Computed values

With LDA, we obtain for a (111) superlattice of perovskite SrTiO3 and BaZrO3 (2 and 2 cation planes in turn, stress-free, space group P1, pseudocubic axes a ≤ b ≤ c, single domain at 0 K and fixed strain) (remark: the same calculation in r2SCAN+rVV10 missed its lab check; functionals disagree on how polar it is; the cell is polar, so this may be a frozen ferroelectric's response; omits the quantum motion that keeps real SrTiO3 non-polar) a smallest eigenvalue of the static dielectric tensor of 95.5, a middle eigenvalue of the static dielectric tensor of 160 and a maximum principal static relative permittivity of 254.
Calculations on perovskite BaTiO3 where K substitutes for 4 Ba and Nb substitutes for 4 Ti, per 8 formula units (single special quasirandom structure, zero stress, SG Cc, pseudocubic a ≤ b ≤ c, monodomain, 0 K, clamped) with r2SCAN+rVV10 with PBEsol's Born charges and ε∞ (remark: this method missed its lab check; the cell is polar, so this may be a frozen ferroelectric's response) yield a smallest eigenvalue of the static dielectric tensor of 81.4, a middle eigenvalue of the static dielectric tensor of 184 and a maximum principal static relative permittivity of 238.
With r2SCAN+rVV10 with PBEsol's Born charges and ε∞, we obtain for BaTiO3 perovskite with 1 Mg on Ti sites and 1 oxygen vacancy per 8 f.u. (lowest-energy configuration found, relaxed at zero stress, space group Cm, pseudocubic axes a ≤ b ≤ c, single domain, clamped, 0 K) (remark: this method missed its lab check; the cell is polar, so this may be a frozen ferroelectric's response) a smallest eigenvalue of the static dielectric tensor of 28.6, a middle eigenvalue of the static dielectric tensor of 78.3 and a maximum principal static relative permittivity of 98.9.
Calculations on a superlattice built from repeated rutile TiO2/ZrO2 (101) bilayers (1 and 3 cation planes in turn, stress-free, space group Pc, the ideal rutile cell's axes, single domain at 0 K and fixed strain) with LDA (remark: the same calculation in r2SCAN+rVV10 missed its lab check; the cell is polar, so this may be a frozen ferroelectric's response; undoped rutile TiO2 comes out much too soft) yield a smallest eigenvalue of the static dielectric tensor of 37.1, a middle eigenvalue of the static dielectric tensor of 41.4 and a maximum principal static relative permittivity of 46.1.
With r2SCAN+rVV10 with PBEsol's Born charges and ε∞, we obtain for Hf-site-substituted SrHfO3 in the perovskite structure (1 Ge per 8 f.u.) (T = 0 K, single domain, constant-strain conditions, stress-free R-3 geometry, pseudo-cubic c ≥ b ≥ a) (remark: this method missed its lab check; functionals give different space groups) a smallest eigenvalue of the static dielectric tensor of 25.8, a middle eigenvalue of the static dielectric tensor of 25.8 and a maximum principal static relative permittivity of 41.7.
With r2SCAN+rVV10 with PBEsol's Born charges and ε∞, we obtain for perovskite-type GdScO3 (single-domain Pnma film, (110) epitaxy, isotropic in-plane strain -2%, pseudocubic b ≥ a, lattice vectors held fixed, 0 K) (remark: not checked against measurements) a smallest eigenvalue of the static dielectric tensor of 21.8, a middle eigenvalue of the static dielectric tensor of 25.4 and a maximum principal static relative permittivity of 25.9.
With LDA, we obtain for perovskite-phase CaTiO3 with 1 bismuth and 1 lithium co-substituted for calcium in every 8 formula units (most favorable arrangement found, cell and ions relaxed, space group Pm, pseudo-cubic axes with a ≤ b ≤ c, monodomain fixed-strain response at 0 K) (remark: the same calculation in r2SCAN+rVV10 missed its lab check; the perovskite cell's tilts and polarity may come from its cation order; the cell is polar, so this may be a frozen ferroelectric's response; r2SCAN+rVV10 overestimates undoped CaTiO3's permittivity) a smallest eigenvalue of the static dielectric tensor of 56.3, a middle eigenvalue of the static dielectric tensor of 122 and a maximum principal static relative permittivity of 132.
Calculations on perovskite-phase CaTiO3 with 1 zinc and 2 niobium co-substituted for titanium in every 8 formula units (most favorable arrangement found, cell and ions relaxed, space group P1, pseudo-cubic axes with a ≤ b ≤ c, monodomain fixed-strain response at 0 K) with GGA-PBEsol (remark: the same calculation in r2SCAN+rVV10 missed its lab check; the cell is polar, so this may be a frozen ferroelectric's response; r2SCAN+rVV10 overestimates undoped CaTiO3's permittivity) yield a smallest eigenvalue of the static dielectric tensor of 117, a middle eigenvalue of the static dielectric tensor of 161 and a maximum principal static relative permittivity of 237.
Calculations on anatase TiO2 co-doped with 1 Ga and 1 V on Ti sites per 16 formula units (space group P1, lowest-energy configuration sampled, fully relaxed at zero pressure, a ≤ b in the parent anatase frame, single domain, strain held fixed, 0 K) with GGA-PBEsol (remark: the same calculation in r2SCAN+rVV10 missed its lab check; the cell is polar, so this may be a frozen ferroelectric's response) yield a smallest eigenvalue of the static dielectric tensor of 31.2, a middle eigenvalue of the static dielectric tensor of 51.4 and a maximum principal static relative permittivity of 60.4.
Calculations on SrTiO3 (perovskite, 8 f.u. cell, 6 Ba in place of Sr, 6 Zr in place of Ti) (single special quasi-random structure, zero-stress relaxed, space group Cm (No. 8), pseudocubic axes with a ≤ b ≤ c, monodomain, 0 K, constant-strain conditions) with GGA-PBEsol (remark: the same calculation in r2SCAN+rVV10 missed its lab check; the cell is polar, so this may be a frozen ferroelectric's response; omits the quantum motion that keeps real SrTiO3 non-polar) yield a smallest eigenvalue of the static dielectric tensor of 48.4, a middle eigenvalue of the static dielectric tensor of 82.4 and a maximum principal static relative permittivity of 100.
Calculations on perovskite-phase SrHfO3 with 1 zinc and 2 niobium co-substituted for hafnium in every 8 formula units (lowest-energy arrangement found, stress-free relaxation, SG P-1, pseudocubic axes chosen so a ≤ b ≤ c, single domain at 0 K with strain fixed) with LDA (remark: the same calculation in r2SCAN+rVV10 missed its lab check) yield a smallest eigenvalue of the static dielectric tensor of 32.0, a middle eigenvalue of the static dielectric tensor of 34.6 and a maximum principal static relative permittivity of 41.9.
With r2SCAN+rVV10 with PBEsol's Born charges and ε∞, we obtain for SrTiO3 (perovskite, 8 f.u. cell, 4 Nd in place of Sr, 4 Al in place of Ti) (single special quasirandom structure, zero stress, SG Cc, pseudocubic a ≤ b ≤ c, monodomain, 0 K, clamped) (remark: this method missed its lab check; omits the quantum motion that keeps real SrTiO3 non-polar) a smallest eigenvalue of the static dielectric tensor of 35.6, a middle eigenvalue of the static dielectric tensor of 38.8 and a maximum principal static relative permittivity of 49.4.
With LDA, we obtain for NaCl-type SrO with 1 Mg substituted for Sr per 16 formula units (T = 0 K, single domain, constant-strain conditions, stress-free R3m geometry, pseudo-cubic c ≥ b ≥ a) (remark: the same calculation in r2SCAN+rVV10 missed its lab check) a smallest eigenvalue of the static dielectric tensor of 17.5, a middle eigenvalue of the static dielectric tensor of 17.5 and a maximum principal static relative permittivity of 18.6.
With LDA, we obtain for perovskite KTaO3 with 2 Nb for Ta in 8 formula units (one quasi-random cell, stress-free, space group P4mm, pseudocubic axes a ≤ b ≤ c, single domain at 0 K and fixed strain) (remark: the same calculation in r2SCAN+rVV10 missed its lab check; a very soft mode makes the permittivity uncertain along one axis; functionals disagree over twofold along one direction; functionals disagree on how polar it is; the cell is polar, so this may be a frozen ferroelectric's response; the soft mode is very sensitive to the pseudopotentials) a smallest eigenvalue of the static dielectric tensor of 144, a middle eigenvalue of the static dielectric tensor of 700 and a maximum principal static relative permittivity of 700.
With GGA-PBEsol, we obtain for NaCl-type CaO with 2 Ba substituted for Ca per 16 formula units (one quasi-random cell, stress-free, space group Fmmm, pseudocubic axes a ≤ b ≤ c, single domain at 0 K and fixed strain) (remark: the same calculation in r2SCAN+rVV10 missed its lab check) a smallest eigenvalue of the static dielectric tensor of 22.2, a middle eigenvalue of the static dielectric tensor of 26.2 and a maximum principal static relative permittivity of 28.5.
With r2SCAN+rVV10 with PBEsol's Born charges and ε∞, we obtain for BaTiO3 (perovskite, 8 f.u.) with In-for-Ti substitution (×1) and interstitial H (×1) (most favorable arrangement found, cell and ions relaxed, space group P1, pseudo-cubic axes with a ≤ b ≤ c, monodomain fixed-strain response at 0 K) (remark: this method missed its lab check; functionals disagree over twofold along one direction; the cell is polar, so this may be a frozen ferroelectric's response) a smallest eigenvalue of the static dielectric tensor of 24.0, a middle eigenvalue of the static dielectric tensor of 36.5 and a maximum principal static relative permittivity of 54.3.